{"formula": "elementary step CCCHCHO* + * → CCCHCO* + H* on Rh(100)", "xc": "r²SCAN+rVV10//rev-vdW-DF2", "remark": "the same calculation in rev-vdW-DF2 missed its lab check", "activation energy from the adsorbed reactant [eV]": 0.60}
{"formula": "reaction Ru(cymene)(tmm)* → Ru(cymene)* + tmm* on Ru(0001) precovered with 7.5 O per nm²", "case": "1.59 nm² cell, cymene: p-cymene, tmm: trimethylenemethane", "xc": "r²SCAN+rVV10//rev-vdW-DF2", "remark": "the same calculation in rev-vdW-DF2 missed its lab check on clean surfaces' barriers; only an estimate, as no saddle converged", "activation energy from the adsorbed reactant [eV]": 0.24}
{"formula": "Ir(acac)3* → Ir(CH3C(O)CC(CH3)O)(acac)2* + H* step on iridium (111) bearing 3.7 adsorbed NH per nm²", "case": "1.61 nm² cell, acac: acetylacetonate", "xc": "RPBE//rev-vdW-DF2", "remark": "the layer has a lower arrangement that the search missed; the layer rearranges into a higher form than its reference, and a lower one may exist; the search may have missed a lower arrangement of the layer; the reactant is unbound in this method, so this means little", "activation energy from the adsorbed reactant [eV]": 0.66}